First-principles data

In-adatom-stabilized clean InN(0001)-(2×2) surface, reaction C3H8(g) → CH(CH3)2* + H* (dissociative adsorption; CH(CH3)2 goes to the In adatom and H to the In rest atom) at an adatom and the nearest rest atom (bare In and bare In), 1.30 nm² slab cell by r²SCAN+rVV10 (remark: this method missed its lab check on barriers; its electronic state is in doubt; the path was followed in a higher electronic state; the surface has already gained unpaired spins) -> activation barrier relative to the adsorbed state 1.79 eV, overall reaction barrier, maximum energy rise from any state to a subsequent state 1.79 eV
α-cristobalite SiO2(101) with 4.9 single silanols per nm², reaction O-WF3(OH)2* + H2O → O-WF2(OH)3* + HF (co-reactant's ligand exchange; following O-H* + WF6 → O-WF5* + HF and then O-WF5* + H2O → O-WF4(OH)* + HF and then O-WF4(OH)* + H2O → O-WF3(OH)2* + HF; the grafted W is bonded to one O of the surface), 1.63 nm² cell by HSE06-D3(BJ)//r²SCAN+rVV10 (remark: r2SCAN+rVV10 missed its lab check on barriers; a higher saddle may lie on the way) -> energy barrier relative to the adsorbed reactants 1.19 eV, E_TS relative to the separated reactants 0.37 eV, backward activation energy from the adsorbed product complex 0.54 eV, effective barrier with desorption included (largest climb from any state to a later one along the reaction path) 1.20 eV
Si(111) with one Cl bonded to every outermost Si atom, etch step Cl(g) → Cl (on the site's own Si), with the surface's Si-Si and Si-Si (the named bond) parted, and Si-Cl formed (the first reaction of Cl• near the Si-Si back bond of (*Si)2SiCl2; once the site has reacted with 1 Cl2), lateral cell area of 1.15 nm² by rev-vdW-DF2//r²SCAN+rVV10 (remark: r2SCAN+rVV10 missed its lab check on barriers; an adsorbed atom starts beneath the surface; another bond may react more easily; includes the strain of a crowded layer; semilocal DFT tends to lower or remove radicals' barriers) -> activation barrier relative to the adsorbed state 0.17 eV
hydroxylated TiO2 (anatase) (001), 4.7 terminal OH/nm^2, reaction O-H* + O-Ti(OtBu)3* → (O)2Ti(OtBu)2* + tBuOH (later ligand exchange; following O-H* + Ti(OtBu)4 → O-Ti(OtBu)3* + tBuOH; the grafted Ti is bonded to one O and one OH of the surface), 1.28 nm² slab cell by rev-vdW-DF2//r²SCAN+rVV10 (remark: r2SCAN+rVV10 missed its lab check on barriers) -> activation energy 0.21 eV, backward barrier from the adsorbed products 0.03 eV